First-principles data

r2SCAN run on IrNb2Si2 [P4/mbm] finished: interband ε2 (3 eV) = 19, interband ε2 (5 eV) = 10
r2SCAN run on SrRh4Si3 [P4/mmm] finished: interband ε2 (0.5 eV) = 36, interband ε2 (0.75 eV) = 31, interband ε2 (1 eV) = 32, interband ε2 (1.25 eV) = 24, interband ε2 (1.5 eV) = 19, interband ε2 (2 eV) = 20